Calculated properties

Task: estimate the r2SCAN+rVV10 result for Mg(EtCp)2 adsorbed on hydroxylated α-Al2O3(0001), with 15.3 bridging OH per nm² (coverage 0.73 per nm², intact) (remark: partly dissociated, with a bond stretched by over 18%).
Answer: slab deformation energy 1.52 eV, adsorbate contribution to the deformation energy 3.66 eV, interaction energy of the deformed adsorbate and surface -6.41 eV and E_ads,nl (nonlocal dispersion part of the adsorption energy) -0.82 eV

Task: estimate the r2SCAN result for wurtzite Al0.75Sc0.25N with Si on 18.8% of the cation sites and compensating vacancies on 6.25% of the cation sites (stress-free, one quasi-random Al24Sc12Si9N48 cell) (remark: the same calculation in r2SCAN+rVV10 missed its lab check).
Answer: ion-clamped dielectric constant perpendicular to c 4.84 and ε∞ (E ∥ c) 5.05

Q: What does PBE0-D3(BJ)//ωB97X-D3(BJ) give for the gas-phase reaction Al(CH3)3 + cyclo[NHSiH2NHSiH2] → Al(cyclo[NSiH2NHSiH2])(CH3)2 + CH4 (second reactant: a molecular model of a silazane ring of two Si; surface modeled: silicon nitride) (remark: not checked against measurements; a structure keeps a stray imaginary mode)?
A: The enthalpic barrier at 298 K from infinitely separated reactants along the singlet reaction path is -9.8 kJ mol⁻¹.

Q: What does PBEsol give for the (5 5 -1) surface of Cu in Fm-3m (unreconstructed, vicinal to (110)) (remark: not checked against measurements)?
A: The work function is 4.5 eV.

Q: What does optB88-vdW//rev-vdW-DF2 give for the reaction chain-C6* → CCCC* + C2* on Si-terminated MnP-type RhSi(011) (axes b < a < c) (chain-C6: a chain of bare carbon atoms) (remark: not checked against measurements)?
A: The reaction energy E_rxn, non-interacting separate adsorbates is 0.53 eV.

Q: What does HSE06 on r2SCAN geometries give for the (110) antiphase boundary in zinc sulphide in F-43m, No. 216 (hole-doped to 10×10²⁰ free carriers/cm³, after lateral sliding from ideal registry) (remark: not checked against measurements; the cell has little or no gap)?
A: The fault energy per unit area is 1983 mJ/m².

Q: What does r2SCAN+rVV10 give for Ru/Co(0001) (single adatom) (prior to any reaction with the substrate) (remark: this method missed its lab check)?
A: The atomic binding energy to the surface, referenced to the atom in vacuum (positive if bound) is 4.92 eV.

Task: estimate the rev-vdW-DF2 result for the reaction Ni(EtCp)* → Ni(cyclo[C(CHCH3)CHCHCHCH])* + H* on Ni-terminated δ-Ni2Si(100) (axes b < a < c) (remark: this method puts whole depositions too far uphill).
Answer: reaction energy E_rxn, non-interacting separate adsorbates -0.26 eV

Task: estimate the r2SCAN+rVV10 result for one Cr atom on free-standing monolayer h-BN with a four-atom hole (one B and its three neighbours) (remark: not checked against measurements; the atom falls into the opening, which then holds it; leaving the opening costs more).
Answer: penetration barrier through the sheet from the landing site 0.00 eV

Task: estimate the r2SCAN+rVV10 result for anatase TiO2 with 4 Si for Ti in 8 formula units (one quasi-random cell, stress-free, space group P2221, the ideal anatase cell's axes a ≤ b) (remark: this method missed its lab check).
Answer: ω_soft (E ∥ a) 336 cm^-1, wavenumber of the soft transverse optical phonon polarised along b 336 cm^-1, soft-mode frequency along the c axis 267 cm^-1, fractional soft-mode contribution to ε_ion along a 0.12, b-axis soft-mode contribution normalized to the b-axis ionic dielectric constant 0.12 and fractional soft-mode contribution to ε_ion along c 0.13

Task: estimate the HSE06 on r2SCAN geometries result for a Zn atom (neighbours O at 1.89, 1.92 and 1.96 Å; nearest metal Zn at 2.75 Å; 1.67 Å from the defect) at an O vacancy (charge +1; the missing O was bonded to 1 In and 3 Zn; nearest metals Zn at 1.3 Å, Zn at 1.7 Å, Zn at 2.3 Å, In at 2.6 Å and Zn at 3.3 Å) in amorphous InZnO_x (In/Zn = 1/5) (remark: a learned potential made the glass; it may ionize in a larger cell; this form is never the stable one in HSE06).
Answer: s-orbital spin population in the atom's PAW sphere 0.048 electrons, on-site p spin magnetisation within the PAW radius 0.053 electrons and net spin of d character in the atom's projector augmented-wave sphere 0.009 electrons

Task: estimate the r2SCAN+rVV10 result for tetragonal HfO2 (P42/nmc) with cation sites 3.12% occupied by Sn and O sites 1.56% vacant, uncompensated (fully relaxed Hf31SnO63 supercell, one special quasi-random structure).
Answer: effective number of nearest neighbors of Sn 4.0, mean bond length at Sn sites 2.173 Å, effective number of nearest neighbors of Hf 6.4, mean bond length at Hf sites 2.129 Å, effective number of nearest neighbors of O 3.2 and mean bond length at O sites 2.131 Å